Calculated properties

r²SCAN predicts that orthorhombic LaCoNi (Imma) (remark: metallic, and in good metals electrons carry most of the heat) has a ratio of bulk to shear moduli (K/G) of 2.62, a compressional wave velocity of 4.18 km/s, a transverse sound velocity of 2.10 km/s, a mean sound velocity vm of 2.36 km/s, a Debye temperature of 261 K and a minimal lattice thermal conductivity (k_min) of 0.64 W m-1 K-1.
r²SCAN predicts that monoclinic Cs2NaMn(CN)6 (P2_1/c) has a ratio of bulk to shear moduli (K/G) of 2.81, a compressional wave velocity of 3.37 km/s, a transverse sound velocity of 1.66 km/s, a mean sound velocity vm of 1.86 km/s, a Debye temperature of 204 K and a minimal lattice thermal conductivity (k_min) of 0.50 W m-1 K-1.
r²SCAN predicts that Zr3PN (Cmcm) (remark: metallic, and in good metals electrons carry most of the heat) has a ratio of bulk to shear moduli (K/G) of 1.69, a compressional wave velocity of 6.98 km/s, a transverse sound velocity of 4.02 km/s, a mean sound velocity vm of 4.46 km/s, a Debye temperature of 526 K and a minimal lattice thermal conductivity (k_min) of 1.3 W m-1 K-1.
r²SCAN predicts that tetragonal MoZn (I4/mmm) (remark: metallic, and in good metals electrons carry most of the heat) has a ratio of bulk to shear moduli (K/G) of 3.16, a compressional wave velocity of 5.28 km/s, a transverse sound velocity of 2.49 km/s, a mean sound velocity vm of 2.80 km/s, a Debye temperature of 340 K and a minimal lattice thermal conductivity (k_min) of 0.95 W m-1 K-1.
r²SCAN gives cubic MnRuRhSi (F-43m) (remark: metallic, and in good metals electrons carry most of the heat) a ratio of bulk to shear moduli (K/G) of 2.07, a compressional wave velocity of 6.55 km/s, a transverse sound velocity of 3.55 km/s, a mean sound velocity vm of 3.96 km/s, a Debye temperature of 502 K and a minimal lattice thermal conductivity (k_min) of 1.4 W m-1 K-1.
r²SCAN predicts that Mo2CrGa (Ama2) (remark: metallic, and in good metals electrons carry most of the heat) has a ratio of bulk to shear moduli (K/G) of 1.64, a compressional wave velocity of 6.14 km/s, a transverse sound velocity of 3.56 km/s, a mean sound velocity vm of 3.95 km/s, a Debye temperature of 484 K and a minimal lattice thermal conductivity (k_min) of 1.3 W m-1 K-1.
r²SCAN gives orthorhombic SrMg2O3 (Immm) a ratio of bulk to shear moduli (K/G) of 1.62, a compressional wave velocity of 7.33 km/s, a transverse sound velocity of 4.27 km/s, a mean sound velocity vm of 4.74 km/s, a Debye temperature of 612 K and a minimal lattice thermal conductivity (k_min) of 1.7 W m-1 K-1.
r²SCAN gives hexagonal DyCo3Ga2 (P6/mmm) (remark: metallic, and in good metals electrons carry most of the heat) a ratio of bulk to shear moduli (K/G) of 2.23, a compressional wave velocity of 4.87 km/s, a transverse sound velocity of 2.58 km/s, a mean sound velocity vm of 2.88 km/s, a Debye temperature of 350 K and a minimal lattice thermal conductivity (k_min) of 0.93 W m-1 K-1.
r²SCAN predicts that Fe2Ni3Zn (P4/mmm) (remark: metallic, and in good metals electrons carry most of the heat) has a ratio of bulk to shear moduli (K/G) of 2.26, a compressional wave velocity of 5.82 km/s, a transverse sound velocity of 3.07 km/s, a mean sound velocity vm of 3.44 km/s, a Debye temperature of 456 K and a minimal lattice thermal conductivity (k_min) of 1.3 W m-1 K-1.
r²SCAN gives hexagonal Pr4NS3Cl3 (P6_3mc) a ratio of bulk to shear moduli (K/G) of 2.79, a compressional wave velocity of 4.32 km/s, a transverse sound velocity of 2.13 km/s, a mean sound velocity vm of 2.39 km/s, a Debye temperature of 246 K and a minimal lattice thermal conductivity (k_min) of 0.57 W m-1 K-1.
r²SCAN+rVV10 gives rhombohedral LaYGeSe (R3m) (remark: metallic, and in good metals electrons carry most of the heat) a ratio of bulk to shear moduli (K/G) of 1.66, a compressional wave velocity of 4.57 km/s, a transverse sound velocity of 2.64 km/s, a mean sound velocity vm of 2.93 km/s, a Debye temperature of 290 K and a minimal lattice thermal conductivity (k_min) of 0.61 W m-1 K-1.
r²SCAN gives monoclinic Y6AsP3Se2 (C2/m) (remark: metallic, and in good metals electrons carry most of the heat) a ratio of bulk to shear moduli (K/G) of 1.46, a compressional wave velocity of 5.74 km/s, a transverse sound velocity of 3.43 km/s, a mean sound velocity vm of 3.80 km/s, a Debye temperature of 395 K and a minimal lattice thermal conductivity (k_min) of 0.85 W m-1 K-1.
r²SCAN+rVV10 gives 1T-TiS2 a ratio of bulk to shear moduli (K/G) of 1.38, a compressional wave velocity of 5.09 km/s, a transverse sound velocity of 3.09 km/s, a mean sound velocity vm of 3.41 km/s, a Debye temperature of 379 K and a minimal lattice thermal conductivity (k_min) of 0.87 W m-1 K-1. When it is measured, the Debye temperature is 234 K (powder, calorimetric, from T^3 term, counting one atom per formula unit, low-temperature heat capacity).
r²SCAN gives hexagonal Ba2Pt7Al12 (P-6) (remark: metallic, and in good metals electrons carry most of the heat) a ratio of bulk to shear moduli (K/G) of 2.60, a compressional wave velocity of 4.48 km/s, a transverse sound velocity of 2.26 km/s, a mean sound velocity vm of 2.53 km/s, a Debye temperature of 288 K and a minimal lattice thermal conductivity (k_min) of 0.73 W m-1 K-1.
r²SCAN+rVV10 gives C14H9O10S2Yb (P-1) a ratio of bulk to shear moduli (K/G) of 1.90, a compressional wave velocity of 4.31 km/s, a transverse sound velocity of 2.39 km/s, a mean sound velocity vm of 2.67 km/s, a Debye temperature of 363 K and a minimal lattice thermal conductivity (k_min) of 1.1 W m-1 K-1.
r²SCAN predicts that trigonal CoCuSb2 (P-3m1) (remark: metallic, and in good metals electrons carry most of the heat) has a ratio of bulk to shear moduli (K/G) of 2.38, a compressional wave velocity of 4.39 km/s, a transverse sound velocity of 2.28 km/s, a mean sound velocity vm of 2.55 km/s, a Debye temperature of 290 K and a minimal lattice thermal conductivity (k_min) of 0.73 W m-1 K-1.
r²SCAN gives tetragonal TiTa2B2 (P4/mbm) (remark: metallic, and in good metals electrons carry most of the heat) a ratio of bulk to shear moduli (K/G) of 1.39, a compressional wave velocity of 6.41 km/s, a transverse sound velocity of 3.88 km/s, a mean sound velocity vm of 4.29 km/s, a Debye temperature of 556 K and a minimal lattice thermal conductivity (k_min) of 1.5 W m-1 K-1.
r²SCAN predicts that Ba3Al2N4 (C2/c) has a ratio of bulk to shear moduli (K/G) of 1.99, a compressional wave velocity of 4.88 km/s, a transverse sound velocity of 2.68 km/s, a mean sound velocity vm of 2.99 km/s, a Debye temperature of 342 K and a minimal lattice thermal conductivity (k_min) of 0.85 W m-1 K-1.
r²SCAN predicts that monoclinic LaPdSn2 (P2_1/m) (remark: metallic, and in good metals electrons carry most of the heat) has a ratio of bulk to shear moduli (K/G) of 2.74, a compressional wave velocity of 3.86 km/s, a transverse sound velocity of 1.91 km/s, a mean sound velocity vm of 2.14 km/s, a Debye temperature of 217 K and a minimal lattice thermal conductivity (k_min) of 0.49 W m-1 K-1.
r²SCAN+rVV10 gives rhombohedral RbLuS2 (R-3m) a ratio of bulk to shear moduli (K/G) of 1.56, a compressional wave velocity of 4.26 km/s, a transverse sound velocity of 2.51 km/s, a mean sound velocity vm of 2.78 km/s, a Debye temperature of 280 K and a minimal lattice thermal conductivity (k_min) of 0.59 W m-1 K-1.
r²SCAN gives cubic VCrMnSi (F-43m) (remark: metallic, and in good metals electrons carry most of the heat) a ratio of bulk to shear moduli (K/G) of 1.78, a compressional wave velocity of 7.55 km/s, a transverse sound velocity of 4.28 km/s, a mean sound velocity vm of 4.76 km/s, a Debye temperature of 623 K and a minimal lattice thermal conductivity (k_min) of 1.7 W m-1 K-1.
r²SCAN gives tetragonal Ti2MnIr2CuAl2 (P-4m2) (remark: metallic, and in good metals electrons carry most of the heat) a ratio of bulk to shear moduli (K/G) of 1.93, a compressional wave velocity of 5.98 km/s, a transverse sound velocity of 3.31 km/s, a mean sound velocity vm of 3.69 km/s, a Debye temperature of 460 K and a minimal lattice thermal conductivity (k_min) of 1.2 W m-1 K-1.
r²SCAN+U predicts that tetragonal MgMn2O4 (I4_1/a) has a ratio of bulk to shear moduli (K/G) of 2.67, a compressional wave velocity of 7.45 km/s, a transverse sound velocity of 3.72 km/s, a mean sound velocity vm of 4.17 km/s, a Debye temperature of 562 K and a minimal lattice thermal conductivity (k_min) of 1.7 W m-1 K-1.
r²SCAN predicts that orthorhombic TlCuZrS3 (Cmcm) has a ratio of bulk to shear moduli (K/G) of 1.73, a compressional wave velocity of 3.77 km/s, a transverse sound velocity of 2.15 km/s, a mean sound velocity vm of 2.39 km/s, a Debye temperature of 255 K and a minimal lattice thermal conductivity (k_min) of 0.58 W m-1 K-1.